non-crystalline InGaZnO4, In atom (bonded to 6 O; 3.17 Å from the defect) at interstitial H (charge -1; as H on metal; nearest metals Zn at 1.8 Å, In at 2.0 Å, Ga at 2.8 Å, Ga at 3.1 Å and In at 3.2 Å) by DFT (r2SCAN) (remark: not checked against measurements; a learned potential made the glass; usually not the lowest form at this charge; without the cell's charged background, about 0.2 eV higher per unit of positive charge; with the core hole its sign may differ) -> In 1s binding energy shift in the initial-state approximation, relative to the In mean in the pristine film 0.14 eV, initial-state In 1s core-level shift (CLS) from the same atom's binding energy in the pristine structure 0.12 eV